According to r2SCAN+U, K2NiF4-type La₂NiO₄ has a me* of 0.59 m_e.
At the r2SCAN+U level, Mg1 Mn3 O12 Y4 in #2 shows a me* of 1.20 m_e.
According to r2SCAN+rVV10, Cl6 Tc1 Tl2 in #164 has a me* of 3.30 m_e.
According to r2SCAN+rVV10, AgClO₄·H₂O in #61 has a me* of 0.55 m_e.
At the r2SCAN level, Ag1 La1 O1 Se1 in #129 shows a me* of 0.32 m_e.
According to r2SCAN, B-type Dy₂Si₂O₇ has a me* of 0.57 m_e.
According to r2SCAN, La3RhO6 in R-3 has a me* of 12.00 m_e.
At the r2SCAN+U level, Cr2 O15 Ti6 in #2 shows a me* of 2.20 m_e.
At the r2SCAN+rVV10 level, Ag2 Fr2 Hf1 Se4 in #21 shows a me* of 0.31 m_e.
According to r2SCAN+rVV10, C6H7O2P in Pna21 has a me* of 2.80 m_e.
According to r2SCAN, Cl1 La1 Mo1 O4 in #14 has a me* of 3.60 m_e.
Experiment gives As2 Se3 (phase not stated) an electron mass of 0.36 m_e. According to r2SCAN+rVV10, As2 Se3 in #62 has a me* of 0.30 m_e.
According to r2SCAN, Eu2 F2 S1 in #164 has a me* of 0.88 m_e.
At the r2SCAN+rVV10 level, Bi2 Ga1 Na1 Rb2 in #72 shows a me* of 0.11 m_e.
At the r2SCAN+U+rVV10 level, C₂H₆NiO₆ in #14 shows a me* of 43.00 m_e.
At the r2SCAN+U level, ZnMn3F8 in C222 shows a me* of 0.57 m_e.